The (110) surface plane of AlCu (P4/mmm) (10.0 Å slab) was studied in PBEsol, where its mean distance to the nearest neighbour equals 2.556 Å, its distance between the film's outermost nuclei equals 8.301 Å and its shortest distance between two atoms equals 2.521 Å.
A sheet of rhombohedral graphite (C) (R-3m) (4 layers) was studied in rVV10, where its mean distance to the nearest neighbour equals 1.426 Å, its height between the outermost atoms equals 10.14 Å and its mean spacing of the layers equals 3.381 Å.
Within PBE+D3(BJ), a 2D form of NbCoTe$_{2}$ (P2$_{1}$/c) (number of layers: 1) is found to have a mean distance to the nearest neighbour of 2.537 Å, a height between the outermost atoms of 4.721 Å, a lattice constant a of 6.248 Å and a lattice constant b of 7.642 Å.
Within PBE, the (001) surface of rock-salt HfN (Fm-3m) (13.6 Å film) is found to have a mean distance to the nearest neighbour of 2.223 Å, a distance between the film's outermost nuclei of 11.54 Å and a shortest distance between two atoms of 2.130 Å.
The (010) surface plane of Y$_{2}$ScInN$_{4}$ (Cm) (8.4 Å slab) was studied in PBE, where its mean distance to the nearest neighbour equals 2.195 Å, its distance between the film's outermost nuclei equals 6.836 Å and its shortest distance between two atoms equals 2.022 Å.
Within PBE+D3(BJ), a sheet of VS2 (P-3m1) (5 layers) is found to have a mean distance to the nearest neighbour of 2.331 Å, a height between the outermost atoms of 25.44 Å and a mean spacing of the layers of 5.621 Å.
Within r2SCAN, the (010) surface plane of PtNiSi$_{2}$ (Pmc2$_{1}$) (11.6 Å slab) is found to have a mean distance to the nearest neighbour of 2.313 Å, a distance between the film's outermost nuclei of 10.33 Å and a shortest distance between two atoms of 2.261 Å.
The (10$\bar{1}$1) surface plane of RhCo (R$\bar{3}$m) (6.7 Å slab) was studied in PBEsol, where its mean distance to the nearest neighbour equals 2.456 Å, its distance between the film's outermost nuclei equals 5.963 Å and its shortest distance between two atoms equals 2.395 Å.
The (110) surface plane of TaW$_{2}$Mo$_{2}$ (I4/mmm) (6.8 Å slab) was studied in PBE, where its mean distance to the nearest neighbour equals 2.681 Å, its distance between the film's outermost nuclei equals 4.580 Å and its shortest distance between two atoms equals 2.652 Å.
Within PBEsol, the (110) surface plane of TeSe (P4/mmm) (8.6 Å slab) is found to have a mean distance to the nearest neighbour of 2.780 Å, a distance between the film's outermost nuclei of 5.599 Å and a shortest distance between two atoms of 2.760 Å.
Within PBE, the (110) surface plane of zincblende CdSe (F$\bar{4}$3m) (13.2 Å slab) is found to have a mean distance to the nearest neighbour of 2.644 Å, a distance between the film's outermost nuclei of 11.36 Å and a shortest distance between two atoms of 2.619 Å.
The (010) surface of Si2GeC (Cm) (6.9 Å film) was studied in PBEsol, where its mean distance to the nearest neighbour equals 2.004 Å, its distance between the film's outermost nuclei equals 6.927 Å and its shortest distance between two atoms equals 1.799 Å.
The (10-10) surface of BiPd (P63/mmc) (14.7 Å film) was studied in PBEsol, where its mean distance to the nearest neighbour equals 2.795 Å, its distance between the film's outermost nuclei equals 13.11 Å and its shortest distance between two atoms equals 2.782 Å.
The (001) surface of HfTiO4 (P21) (10.2 Å film) was studied in PBEsol, where its mean distance to the nearest neighbour equals 1.933 Å, its distance between the film's outermost nuclei equals 9.815 Å and its shortest distance between two atoms equals 1.821 Å.
Within PBE, the (010) surface plane of Cd$_{5}$SeTe$_{4}$ (R3m) (6.9 Å slab) is found to have a mean distance to the nearest neighbour of 2.762 Å, a distance between the film's outermost nuclei of 5.079 Å and a shortest distance between two atoms of 2.616 Å.
The (0001) surface of Ag (R-3m) (21.0 Å film) was studied in PBEsol, where its mean distance to the nearest neighbour equals 2.856 Å, its distance between the film's outermost nuclei equals 18.63 Å and its shortest distance between two atoms equals 2.852 Å.
Within PBE, the (010) surface of Pt2GeSi (Pmc21) (6.1 Å film) is found to have a mean distance to the nearest neighbour of 2.384 Å, a distance between the film's outermost nuclei of 4.535 Å and a shortest distance between two atoms of 2.330 Å.
Within PBE, the (11-20) surface of Ba2N (R-3m) (6.0 Å film) is found to have a mean distance to the nearest neighbour of 2.486 Å, a distance between the film's outermost nuclei of 4.238 Å and a shortest distance between two atoms of 2.407 Å.
Within PBE, the (100) surface plane of Cu$_{5}$Al (C2/m) (6.3 Å slab) is found to have a mean distance to the nearest neighbour of 2.564 Å, a distance between the film's outermost nuclei of 4.182 Å and a shortest distance between two atoms of 2.563 Å.
The (100) surface plane of TlGaSeTe (P4/mbm) (8.5 Å slab) was studied in PBE, where its mean distance to the nearest neighbour equals 2.717 Å, its distance between the film's outermost nuclei equals 7.180 Å and its shortest distance between two atoms equals 2.432 Å.
Within r2SCAN+D3(BJ), a sheet of SnO2 (P63mc) (5 layers) is found to have a mean distance to the nearest neighbour of 2.095 Å, a height between the outermost atoms of 19.60 Å and a mean spacing of the layers of 4.405 Å.
The (11$\bar{2}$0) surface plane of In$_{2}$NP (P3m1) (3.9 Å slab) was studied in PBE, where its mean distance to the nearest neighbour equals 2.176 Å, its distance between the film's outermost nuclei equals 3.032 Å and its shortest distance between two atoms equals 2.067 Å.
Within r2SCAN, the (100) surface plane of Mg$_{2}$Cd$_{2}$HgTeSe$_{4}$ (C2) (19.4 Å slab) is found to have a mean distance to the nearest neighbour of 2.567 Å and a distance between the film's outermost nuclei of 19.17 Å.
The (001) surface plane of Au$_{2}$Cu$_{3}$ (C2/m) (5.6 Å slab) was studied in PBEsol, where its mean distance to the nearest neighbour equals 2.503 Å, its distance between the film's outermost nuclei equals 3.942 Å and its shortest distance between two atoms equals 2.476 Å.